formula; symmetry; system; theory; result
cubic Ti2MoPd; Fm-3m; (110) face, film thickness 4.4 Å; PET-MAD-S 1.6 (machine-learned potential); surface formation energy 2.35 J m-2
tetragonal V2Ir9Zn; P4/mmm; chromium-on-vanadium substitution, 1-in-8 replacement; DFT (LDA); DOS near EF (about ±0.4 eV) 0.798 states/eV per atom
orthorhombic MgPb2SSe2; Imm2; (010) face, film thickness 11.8 Å; DFT-r2SCAN; calculated min. direct gap 1.656 eV
Hf5CrN6; P2/m; neutral Hf vacancy (site 1 of 3), 24-atom cell; HISS; "net spin magnetic moment per cell 4.575 μB; largest local spin magnetic moment μ_spin 2.466 μB"